Computed values

monoclinic Sc5GaN6 (space group No. 12) by DFT-PBEsol (remark: doubtful) → mean electron mass 0.27 m_e
monoclinic Ga2Te2S3 (space group No. 12) by r2SCAN+rVV10 → mean electron mass 0.37 m_e
monoclinic ordered Sn0.25Si0.75S2 (space group No. 5) by DFT-PBEsol → mean electron mass 0.47 m_e
tetragonal CsKH2Br4 (space group No. 97) by DFT-HSE06 → mean electron mass 0.37 m_e
LuGaO3 (space group Imma) by DFT-r2SCAN → mean electron mass 0.39 m_e
triclinic SrCaPb4O10 (space group No. 1) by DFT-PBEsol → mean electron mass 0.33 m_e
BaSrCa2Bi2O (space group I4mm) by DFT-r2SCAN → mean electron mass 0.19 m_e
monoclinic ordered In0.4Al0.6N (space group No. 12), (001) biaxial strain, ε = +2% by DFT-PBEsol → mean electron mass 0.31 m_e
monoclinic Ba2YLuAu2Te6 (space group No. 12) by DFT-PBEsol → mean electron mass 0.58 m_e
monoclinic RbLiH2Br2Cl2 (space group No. 5) by DFT-PBEsol → mean electron mass 0.41 m_e
Mg2Cd2S3Se (space group Pmm2) by DFT-PBEsol → mean electron mass 0.18 m_e
tetragonal Ba2CaSe2F2 (space group No. 115) by DFT-PBEsol → mean electron mass 0.85 m_e
orthorhombic BeHg2Te3 (space group No. 36) by DFT-PBEsol → mean electron mass 0.05 m_e
Li2Si3O7 (space group Pbcm), +1.6% uniaxial strain along [100] by DFT-r2SCAN → mean electron mass 0.55 m_e
tetragonal MgPb4SSe4 (space group No. 87) by AM05 → mean electron mass 0.20 m_e
LiLuNiPb (space group F-43m) by rev-vdW-DF2 (remark: doubtful: the gap is so narrow that the bands may be inverted) → mean electron mass 0.64 m_e